intermetallic TiW4 [R-3m, rhombohedral] | GGA-PBE | energy of formation -0.1 eV per atom
Al2B4N3As3 [Amm2] | rev-vdW-DF2 | energy of formation -0.1 eV per atom
Cs2NaAlH6 [Fm-3m] | GGA-PBEsol | energy of formation -0.3 eV per atom
AgBrClNa [R3m, rhombohedral] | GGA-PBEsol | energy of formation -1.1 eV per atom
AsGaP2Sb2 [P3m1, trigonal] | GGA-PBE (remark: doubtful: it relaxed to a cell whose proportions differ from the given one's by over 8%) | energy of formation 0.1 eV per atom
neodymium manganese oxide Nd2MnO4 [Fmmm, orthorhombic] | GGA-PBEsol | energy of formation -2.8 eV per atom
PbZrO3 [Amm2] | revPBE (remark: doubtful: it includes the strain energy of another functional's geometry) | energy of formation -2.3 eV per atom
ScInGeS [P3m1] | PBE+D3(BJ) | energy of formation -0.7 eV per atom
intermetallic Au7Cu3 [C2, monoclinic] | SevenNet-l3i5 (machine-learned potential) | energy of formation 0.0 eV per atom
NiFe [P-6m2] | GGA-PBEsol | energy of formation 0.0 eV per atom
magnesium mercury sulfide MgHg4S5 [I-4m2, tetragonal] | GGA-PBE | energy of formation -0.4 eV per atom
indium gallium phosphide InGa2P3 [P3m1, trigonal] | GGA-PBEsol | energy of formation -0.3 eV per atom